Computed values

HfZrAu2 [P4mm], neutral Au-on-Hf antisite, 32-atom cell | vdW-DF3-opt2 | density of states within about 0.4 eV of the Fermi level 0.602 states/eV per atom
9R-barium ruthenium trioxide, H_O center (site 1 of 2), 1 in 18 | PBEsol | density of states within about 0.4 eV of the Fermi level 0.563 states/eV per atom
Ga4Cu4Ca3 [I-42m, tetragonal] | r2SCAN | density of states within about 0.4 eV of the Fermi level 0.437 states/eV per atom
HfTiTe4 [P-3m1] | LDA | density of states within about 0.4 eV of the Fermi level 0.451 states/eV per atom
AlZn7 [C2/m, monoclinic] | HSEsol | density of states within about 0.4 eV of the Fermi level 0.287 states/eV per atom
WAl5 [P6322] | WC | density of states within about 0.4 eV of the Fermi level 0.176 states/eV per atom
ZnAgAu2Sc2Mg2 [P-4m2, tetragonal] | r2SCAN+D3(BJ) | density of states within about 0.4 eV of the Fermi level 0.483 states/eV per atom
CuAu6Pd [P4/mmm, tetragonal], Cu_i× center, 32-atom cell | r2SCAN | density of states within about 0.4 eV of the Fermi level 0.281 states/eV per atom
Ni12Au2Co13 [Cm, monoclinic], close pair | r2SCAN | density of states within about 0.4 eV of the Fermi level 0.887 states/eV per atom | spin polarisation near the Fermi level -69.58 % | net spin moment of the cell 32.66 μB | largest spin moment on one atom 2.004 μB | interaction energy of the pair (negative for attraction) -0.100 eV
Cu3AsSe4 [P-43m, cubic] | LDA | density of states within about 0.4 eV of the Fermi level 0.461 states/eV per atom
FeBi2 [I4/mcm], Sn substituting for Bi, 1 in 16 | r2SCAN | density of states within about 0.4 eV of the Fermi level 0.636 states/eV per atom | spin polarisation near the Fermi level -46.09 % | largest spin moment on one atom 2.830 μB
La2Cu4AlSn3 [C222], In substituting for Sn (4-fold site), 1 in 9 | PBEsol | density of states within about 0.4 eV of the Fermi level 0.409 states/eV per atom
anti-NiAs-type niobium mononitride, Ga_Nb center, 1 in 24 | r2SCAN+rVV10 | density of states within about 0.4 eV of the Fermi level 0.235 states/eV per atom
In4CuIr [Fmmm, orthorhombic], Ag_Cu center, 1 in 4 | LDA | density of states within about 0.4 eV of the Fermi level 0.509 states/eV per atom
InIr4Sr2Sb3 [P-4m2, tetragonal], V_Sb× center (5-fold site), 40-atom cell | HSE06 | density of states within about 0.4 eV of the Fermi level 0.422 states/eV per atom
Ti2GeN [R-3m, rhombohedral], V_Ti× center, 28-atom cell | HSE06 | density of states within about 0.4 eV of the Fermi level 0.428 states/eV per atom
WV2Si3Ge3 [C2, monoclinic] | SCAN | density of states within about 0.4 eV of the Fermi level 0.420 states/eV per atom
ZrTiMo2C4 [P-1], Nb substituting for Zr, 1 in 4 | PBEsol | density of states within about 0.4 eV of the Fermi level 0.325 states/eV per atom
NbCs2ClI5 [I4mm, tetragonal] | LDA | density of states within about 0.4 eV of the Fermi level 0.792 states/eV per atom
Pt2MnTa [P4/mmm, tetragonal] | PBEsol (remark: doubtful: the average over energy may be far from the value at the Fermi level itself, and can even change the other way) | density of states within about 0.4 eV of the Fermi level 0.464 states/eV per atom | spin polarisation near the Fermi level -42.27 %
Y3HfNi8 [R3m], neutral Y vacancy (next to 12 Ni and 4 Y), 36-atom cell | WC | density of states within about 0.4 eV of the Fermi level 0.809 states/eV per atom
Al2PbSrO6 [Fm-3m, cubic] | r2SCAN | density of states within about 0.4 eV of the Fermi level 0.571 states/eV per atom | shear modulus (Hill average) 82.96 GPa | Young's modulus (Hill average) 212.9 GPa | Poisson's ratio (Hill average) 0.283 | longitudinal speed of sound in a polycrystal 6.323 km/s | transverse speed of sound in a polycrystal 3.477 km/s
Zr5Te4 [I4/m], Bi substituting for Zr (12-fold site), 1 in 15 | HSE06 | density of states within about 0.4 eV of the Fermi level 0.457 states/eV per atom
Ni8CoFe2Mn [P4/mmm, tetragonal] | GAM | density of states within about 0.4 eV of the Fermi level 0.802 states/eV per atom | spin polarisation near the Fermi level -62.14 % | largest spin moment on one atom 3.510 μB
Pt3TeSSe4 [P3m1, trigonal], Cl_Se center (site 4 of 4), 1 in 16 | HSE06+D3(BJ) (remark: doubtful: it relaxed to a cell whose proportions differ from the given one's by over 8%) | density of states within about 0.4 eV of the Fermi level 0.221 states/eV per atom
indium monobismuthide (InBi) [P4/nmm, tetragonal], Li_In center, 1 in 16 | r2SCAN (remark: doubtful: it relaxed to a cell whose proportions differ from the given one's by over 8%) | density of states within about 0.4 eV of the Fermi level 0.370 states/eV per atom
Fe5Mn [P6/mmm, hexagonal] | MGGAC | density of states within about 0.4 eV of the Fermi level 1.421 states/eV per atom
Al4Ni2RhIr [P4/mmm, tetragonal], Cu_Ni center, 1 in 8 | PBEsol | density of states within about 0.4 eV of the Fermi level 0.386 states/eV per atom
Bi3In3Se8 [R-3m, rhombohedral] | HSE06 | density of states within about 0.4 eV of the Fermi level 0.216 states/eV per atom
ScPd2In2 [P-3m1], neutral Sc-on-In antisite, 30-atom cell | PBEsol | density of states within about 0.4 eV of the Fermi level 0.396 states/eV per atom
Nb2RuIr9 [P4/mmm], neutral Nb vacancy, 48-atom cell | r2SCAN+SOC | density of states within about 0.4 eV of the Fermi level 0.695 states/eV per atom
Al2LaSi2 [I4/mmm, tetragonal], V_La× center, 45-atom cell | HISS | density of states within about 0.4 eV of the Fermi level 0.318 states/eV per atom